Calculated properties

r2SCAN on r2SCAN+rVV10 geometries predicts that a surface Mo atom (bonded to 10 Mo, and to N of the adsorbate; 0.1 Å above the adsorbate-free surface's top heavy atom; one of 3 alike) beside the adsorbed product of the step NMe2* → NMe* + CH3* (earlier: NMe2 is adsorbed alone) on clean Mo(110) surface (coverage 0.89 × 10¹⁴ cm⁻²) (remark: the product may have lower forms) has a ground-state partial charge on Mo from Bader analysis of 0.28 e, a Bader charge on Mo in the core-hole state, including the charge of the hole of -0.17 e and a spread of the Mo 3d5/2 initial-state shifts across like atoms (highest minus lowest) of 0.15 eV. r2SCAN on r2SCAN+rVV10 geometries predicts that a Mo atom (in Cl4MoO; bonded to O and 4 Cl, and to O of the surface) of reacted MoOCl4 (split into Cl3MoO (on O) and Cl (on Hf)) on amorphous HfO2 bearing 6.7 OH groups per square nanometer (coverage 0.84 × 10¹⁴ cm⁻²) (remark: one small patch, and a learned potential made the glass; other products may be lower) has a ground-state partial charge on Mo from Bader analysis of 2.50 e. DFT (r2SCAN) gives a substitutional Mo impurity at the Nb site in NbC (Fm-3m) a QTAIM atomic charge q(Mo) of 1.43 e, a magnetic moment on the Mo atom of 0.0 Bohr magnetons, a relaxation volume of -1.7 Å³ and a d_min(Mo-C) of 2.17 angstrom. DFT (r2SCAN) predicts that Ti on Mo's site in 2H-MoS2 (P63/mmc) (2H polytype, at the measured lattice, charge -2, atom: Mo with 6 S at 2.39 to 2.41 Å, 3.2 Å from the defect) has a ground-state q_Bader(Mo) of 1.22 e and a Bader charge difference Δq of Mo (defective minus pristine crystal) of -0.02 e. DFT (r2SCAN) gives a substitutional Mo atom in W (Im-3m) a QTAIM atomic charge q(Mo) of 0.17 e, a magnetic moment on the Mo atom of 0.0 Bohr magnetons, a relaxation volume of -0.2 Å³ and a d_min(Mo-W) of 2.74 angstrom. r2SCAN on r2SCAN+rVV10 geometries gives a Mo atom (in Cl3H3MoN2; bonded to N and 3 Cl, and to O of the surface) of the adsorbed product of the step O-MoCl4* + N2H4 → O-MoCl3(NHNH2)* + HCl (earlier: MoCl5 binds at O-H and loses Cl as HCl) on α-cristobalite SiO2(101) with 4.9 single silanols per nm² (coverage 0.61 per nm²) (remark: the product may have lower forms) a ground-state partial charge on Mo from Bader analysis of 2.07 e, a Bader charge on Mo in the core-hole state, including the charge of the hole of 1.80 e, a local spin magnetic moment on Mo in the ground state of 1.18 Bohr magnetons, a local spin magnetic moment on Mo in the core-hole state of 0.88 Bohr magnetons and a Bader electrons gained by the adsorbate upon core-hole creation (overestimates the charge transfer) of 0.28. DFT (r2SCAN) gives Mo migration by the interstitial mechanism in TiAlN2 (I41/amd) (an ordered alloy) a QTAIM charge of Mo in the ground-state configuration of 1.27 e, a m_Mo, lowest-energy state of 0.0 Bohr magnetons, a defect relaxation volume in the ground state of 23.7 Å³, a closest Mo-N contact in the lowest-energy structure of 2.11 angstrom and a closest Mo-Ti contact in the lowest-energy structure of 2.54 angstrom. DFT (r2SCAN) predicts that the Mo interstitial in TaN (P-6m2) has a QTAIM atomic charge q(Mo) of 0.45 e, a magnetic moment on the Mo atom of 0.0 Bohr magnetons, a relaxation volume of 29.0 Å³, a d_min(Mo-N) of 2.00 angstrom and a d_min(Mo-Ta) of 2.23 angstrom. DFT (r2SCAN) predicts that amorphous Ru37Ta37N26 with one added Mo atom (largest-void insertion with ionic relaxation, mean of the per-site values) (remark: a learned potential made the glass) has an electrons lost by Mo at the lowest-barrier hop's transition state (Bader analysis) of 0.83 e, a Bader atomic volume of Mo at the saddle point of the lowest-barrier jump of 14.3 Å³, a magnetic moment of Mo at the easiest hop's saddle of 0.0 Bohr magnetons and a shortest interatomic distance to Mo at the saddle point of the minimum-barrier jump of 2.08 angstrom. DFT (r2SCAN) predicts that vacancy-assisted Mo migration in NiSi (Pnma) (Ni sublattice, paired with V_Ni, lattice parameters b < a < c) has a QTAIM charge of Mo in the ground-state configuration of 0.15 e, a m_Mo, lowest-energy state of 0.0 Bohr magnetons, a defect relaxation volume in the ground state of 2.4 Å³, a closest Mo-Si contact in the lowest-energy structure of 2.36 angstrom and a closest Mo-Ni contact in the lowest-energy structure of 2.66 angstrom. DFT (r2SCAN) predicts that a substitutional Mo atom in Cu (Fm-3m) (supercell with 108 lattice sites) (remark: the lone B has another site of nearly the same energy) has a QTAIM atomic charge q(Mo) of 0.54 e, a d_min(Mo-Cu) of 2.57 angstrom, an off-centre shift of molybdenum relative to its lattice site of 0.00 angstrom, a Mo coordination number (CN) of 12, a relaxation volume of 5.7 Å³ and an isotropic elastic dipole P_iso of 5.8 eV. DFT (r2SCAN) predicts that the Mo interstitial in NbN (P-6m2) has a QTAIM atomic charge q(Mo) of 0.63 e, a magnetic moment on the Mo atom of 0.0 Bohr magnetons, a relaxation volume of 28.6 Å³, a d_min(Mo-N) of 1.90 angstrom and a d_min(Mo-Nb) of 2.26 angstrom. DFT (r2SCAN) gives a Mo atom (bonded to 13 Mo at 2.55 to 3.23 Å; 2.2 Å into the electrode from the electrode's outer plane) in a stack of monoclinic HfO2(010) between Mo(110) electrodes with 5.6 more O per nm² (remark: one small model of the interface) a Bader partial charge q of molybdenum (ground state) of 0.04 e. DFT (r2SCAN) gives one Mo interstitial in carbon-doped oxide (SiCOH) with a methyl-to-Si ratio of 1/3 (net charge +1, mean of the cells) (remark: the glass is a bond-switching model) a Bader charge of Mo in the initial state of the migration of 0.88 e, a M_tot at the migration IS of 5 Bohr magnetons, a d_min(Mo–X), X = any atom, migration initial state of 2.24 angstrom and a glass strain energy at the initial minimum of the migration path of 0.50 eV. DFT (r2SCAN) gives Mo on Ti's site in amorphous Ti42C17N41 (mean over sites) (remark: a learned potential made the glass) a Bader effective charge of Mo, positive for electron loss of 1.58 e, a Mo Bader volume of 11.9 Å³, a local magnetic moment of Mo of 0.0 Bohr magnetons and a first-neighbour distance of the Mo atom of 2.00 angstrom. r2SCAN on r2SCAN+rVV10 geometries predicts that a Mo atom (in ClMoO2; bonded to 2 O and Cl, and to 2 O of the surface) of the adsorbed product of the step MoO2Cl2 → MoO2Cl* + Cl* on bare (0001)-oriented slab of hexagonal La2O3 (coverage 0.83 × 10¹⁴ cm⁻²) (remark: the product may have lower forms) has a ground-state partial charge on Mo from Bader analysis of 2.61 e.